Calculated properties

Q: What does r²SCAN give for CGeSi14 (space group P-4m2)?
A: The electron effective mass m* is 0.31 m_0.

Q: What does r²SCAN give for In2AlAsSb2 (space group Imm2) (at 3 GPa)?
A: The maximum distance from Al to its first-shell neighbors is 2.622 Å and the change in cell volume is -5.017 %.